First-principles data

PBEsol (partly with r2SCAN force constants) + T-matrix and Boltzmann transport gives Te_{C} in diamond (C) (defect charge +1, spin moment 1 μB, 1×10²⁰ defects per cm³, 300 K, BTE-RTA, phonon-electron scattering not included) (remark: the same calculation in r2SCAN missed its lab check on dopants that give free carriers; leaves out scattering by the defect's spin or reorientation; from a small supercell, whose images affect the defect strongly) a phonon frequency at 50% cumulative lattice thermal conductivity of 14 THz and a phonon mean free path at 50% cumulative thermal conductivity of 76 nm.

PBEsol (partly with r2SCAN force constants) + T-matrix and Boltzmann transport predicts that Pᵢ in β-SiC (defects of charge +1 at 1×10²⁰ cm⁻³, 300 K, single-mode relaxation time approximation, no scattering by free electrons or holes) (remark: the same calculation in r2SCAN missed its lab check on dopants that give free carriers; the defect's scattering is probably a little low; may not be converged in the phonon mesh; from a small supercell, whose images affect the defect strongly) has a phonon frequency at 50% cumulative lattice thermal conductivity of 1.9 THz and a phonon mean free path at 50% cumulative thermal conductivity of 2400 nm.

PBEsol (partly with r2SCAN force constants) + T-matrix and Boltzmann transport gives Mn_{Si} in Si (within the relaxation time approximation at 300 K, 1 × 10^20 defects per cm^3, each with charge +1 and 2 unpaired electrons, no scattering by free carriers) (remark: the same calculation in r2SCAN missed its lab check on dopants that give free carriers; leaves out scattering by the defect's spin or reorientation; from a small supercell, whose images affect the defect strongly; sensitive to a small gap between the defect's levels) a phonon frequency at 50% cumulative lattice thermal conductivity of 1.4 THz and a phonon mean free path at 50% cumulative thermal conductivity of 1600 nm.

r2SCAN + T-matrix and Boltzmann transport gives Mo_{Zn} in ZnO (defect charge +3, spin moment 1 μB, 1×10²⁰ defects per cm³, 300 K, BTE-RTA, phonon-electron scattering not included) (remark: this method missed its lab check on dopants that give free carriers; the defect's scattering is probably a little low; leaves out scattering by the defect's spin or reorientation) a phonon frequency at 50% cumulative lattice thermal conductivity of 2.1 THz and a phonon mean free path at 50% cumulative thermal conductivity of 40 nm.